First-principles data

formula & symmetry & case & functional & remark & workfunction [eV] & measured \\
\hline
LaSc₂Rh₉ & C2/m & (100) facet, 12.6 Å film & PBEsol & - & 4.5 & - \\
C40 vanadium disilicide & P6₄22 & (11-20) facet, 5.3 Å film & PBEsol & - & 4.4 & VSi2 (P6222): work function = 3.2 eV (298 K) \\
β-Mn-type Pd₃Ag₂S & - & (001) facet, 7.2 Å film & TASK & - & 4.4 & - \\
NaFeGe₂O₆ pyroxene & - & (001) facet, 7.9 Å film & PBEsol & not the ground state & 6.1 & - \\
Nb₂VC₂ & C2/m & (001) facet, 11.0 Å film & r2SCAN & - & 3.2 & - \\
Fe (elemental iron) & R-3m & (0001) facet, 19.3 Å film & LDA & - & 5.5 & Fe (Im-3m): work function = 4.67 eV \\
NbPd₃Zn₂ & P4/mmm & (110) facet, 4.0 Å film & HSE06 & - & 4.3 & - \\
HfPd₂Ag & P4/mmm & (110) facet, 12.0 Å film & r2SCAN & - & 4.4 & - \\
MgPtCuIn & F-43m & (110) facet, 9.0 Å film & LDA & doubtful & 4.1 & - \\
Rh₂Ni₃ & - & film with its surfaces parallel to the (0001) planes, about 10 Å thick ({111} on the underlying cubic axes), with Co for the outermost Ni & HSE06 & - & 4.3 & - \\
Pd₂Ge₃ & Pnma & (001) facet, 12.6 Å film & r2SCAN & - & 4.6 & - \\
HfPtSe₂Te₂ & - & neutral Hf vacancy defect (Vac_Hf) in a sheet, 36-atom cell & HSE03 & doubtful: this k-mesh is coarse for a metal & 5.4 & - \\